DFT results

| Formula | Space group | Case | Method | Remark | Electron affinity (EA) [eV] |
|---|---|---|---|---|---|
| rhombohedral B2S4Sr | R-3 | (0001) face, outermost layer Sr, subsurface 3 S, from the bulk band edges | hybrid DFT (HSE06) | - | 3.8 |
| rhombohedral C2CaCoO6 | R-3 | (0001) face, outermost layer half a layer of Co, subsurface CO3, from the bulk band edges | r2SCAN+U | - | 2.9 |
| tetragonal LaOPZn | P4/nmm | (1 0 1) face, outermost layer P, subsurface ZnO, from the bulk band edges | DFT (r2SCAN) | - | 3.8 |
| breathing pyrochlore Cr4CuInS8 | - | (1 1 0) face, outermost layer S, subsurface CrS and CuInCr2S4, from the bulk band edges | DFT (r2SCAN) | - | 4.8 |
| CuPN2 | I-42d | (101) surface, ending in half a plane of Cu over N, from the bulk band edges | hybrid DFT (HSE06) | - | 3.1 |
| K3HSe2O8 | C2/c | (20-1) surface, ending in half a plane of H over O, from the bulk band edges | DFT (r2SCAN) | - | 2.8 |
| orthorhombic Cu3PS2Se2 | Pmn2_1 | (1 0 0) face, outermost layer half a layer of Cu, subsurface S, from the bulk band edges | DFT (r2SCAN) | - | 4.8 |
| orthorhombic CdGeN2 (cadmium germanium nitride) | Pna2_1 | (1 0 0) face, outermost layer N, subsurface CdGe, from the bulk band edges | DFT (r2SCAN) | - | 4.5 |
| tetragonal AsCa4NSe | I4mm | (1 0 0) face, outermost layer AsCa4NSe, subsurface AsCa4NSe, from the bulk band edges | hybrid DFT (HSE06) | - | 1.9 |
| tetragonal LaMnOSb | P4/nmm | (1 0 1) face, outermost layer Sb, subsurface MnO, from the bulk band edges | DFT (r2SCAN) | - | 3.9 |
| monoclinic C13H14Cl2N2Zn | P2_1/m | (1 0 0) face, outermost layer Cl (out of C2Cl), subsurface Cl, ZnH2, 2 H, C2H2, N2H2, 2 C (out of C2Cl) and 2 H, from the bulk band edges | r2SCAN+rVV10 | - | 4.0 |
| Cd2GeAs4 | Pnma | (001) surface, ending in 2 As over 2 Cd, from the bulk band edges | DFT (r2SCAN) | - | 4.3 |
| fergusonite neodymium orthoniobate | - | (1 1 -1) face, outermost layer O, subsurface Nd, from the bulk band edges | hybrid DFT (HSE06) | 4f levels left out | 1.0 |
| KNb3O8 | Cmcm | (010) surface, ending in K over 2 O, from the bulk band edges | hybrid DFT (HSE06) | - | 2.6 |
| Rb2B12H12 | Fm-3 | (111) surface, ending in 3 H over Rb, from the bulk band edges | DFT (r2SCAN) | - | 1.0 |
| monoclinic H6MgO16S4 | P2_1/c | (0 1 0) face, outermost layer 2 H (out of H2O), subsurface O (out of H2O) and O, from the bulk band edges | hybrid DFT (HSE06) | - | 1.0 |
| tetragonal CuIn3P2Te2 | P-4m2 | (1 1 4) face, outermost layer CuIn3P2Te2, subsurface CuIn3P2Te2, from the bulk band edges | hybrid DFT (HSE06) | - | 4.3 |
| spinel magnesium orthogermanate | - | (1 1 1) face, outermost layer half a layer of Mg, subsurface 4 O, from the bulk band edges | DFT (r2SCAN) | - | 0.8 |
| monoclinic Ga2Se5 | C2/m | (1 0 -1) face, outermost layer half a layer of Se, subsurface Se and Se, from the bulk band edges | hybrid DFT (HSE06) | - | 3.9 |
| hexagonal BaAl(BO3)F2 (barium aluminum borate difluoride) | P-62c | (10-10) face, outermost layer half a layer of Ba, subsurface O, from the bulk band edges | DFT (r2SCAN) | - | -1.0 |
| tetragonal CuOTeY | P4/nmm | (0 0 1) face, outermost layer half a layer of Cu, subsurface Te, from the bulk band edges | hybrid DFT (HSE06) | - | 3.0 |
| monoclinic Bi2CaO4 | C2/c | (1 1 -1) face, outermost layer O, subsurface Bi, BiO, 2 O, O and Bi, from the bulk band edges | hybrid DFT (HSE06) | - | 2.4 |